| crystal | case | method | remark | result |
|---|---|---|---|---|
| amorphous Zr2Al2O7 | interstitial Na | hybrid DFT (HSE06) | this method failed its lab check; a learned potential made the glass; the carrier often lies away from the defect | standard deviation over sites of the transition level above valence band (+1/0) 0.21 eV |
| Al42.86N14.29O42.86 glass | gold-for-aluminum substitution (Au_{Al}) | hybrid DFT (HSE06) | this method failed its lab check in oxides; a learned potential made the glass; the carrier often lies away from the defect | standard deviation over sites of the transition level above valence band (+1/0) 0.37 eV |
| Sr20Ti20O60 glass | hydrogen-for-oxygen substitution (H_{O}) | hybrid DFT (HSE06) | this method failed its lab check; a learned potential made the glass | standard deviation over sites of the transition level above valence band (+1/0) 0.15 eV |
| amorphous HfSiO4 | electrons trapped by the film itself | hybrid DFT (HSE06) | this method failed its lab check; a learned potential made the glass | standard deviation over sites of the transition level above valence band (0/-1) 0.13 eV; standard deviation over sites of the transition level above valence band (-1/-2) 0.56 eV; standard deviation over sites of the transition level above valence band (0/-2) 0.24 eV |